At the r²SCAN+rVV10//rev-vdW-DF2 level, the dissociation of adsorbed RuOF4 into adsorbed RuOF3 and F on Al-precovered Ru(0001) (13.8 Al atoms per nm²) (surface cell area 1.02 nm²) (remark: the same calculation in rev-vdW-DF2 missed its lab check on clean surfaces' barriers; further bonds break past the saddle) shows a TS energy vs. gas-phase reactant of -8.43 eV and a change in apparent activation energy relative to the clean surface, both measured from the gas phase of -3.34 eV. According to rev-vdW-DF2, *RhCl(CO)2 → *Rh(CO)2 + *Cl on NH*-precovered Rh(211), 7.5 NH* nm⁻² (surface cell area 1.07 nm²) (remark: this method missed its lab check on clean surfaces' barriers; the layer rearranges into a higher form than its reference, and a lower one may exist) has a TS energy vs. gas-phase reactant of -3.10 eV. At the RPBE//rev-vdW-DF2 level, the reaction Ir(C2H4)2(Cp)* → Ir(C2H4)2* + (Cp)* on Ir(211) precovered with 7.7 NH per nm² (1.82 nm² cell) shows a TS energy vs. gas-phase reactant of 2.83 eV and a change in apparent activation energy relative to the clean surface, both measured from the gas phase of 5.16 eV. At the rev-vdW-DF2 level, the reaction MoF5* → MoF4* + F* on Mo(110) precovered with 10.7 Si per nm² (1.12 nm² cell) (remark: this method missed its lab check on clean surfaces' barriers) shows a TS energy vs. gas-phase reactant of -2.41 eV and a change in apparent activation energy relative to the clean surface, both measured from the gas phase of 1.50 eV.